First-principles data

## Sr3Ga2N2H [I4/mmm]
DFT-r2SCAN results
cell volume per atom: 18.8 Å³ per atom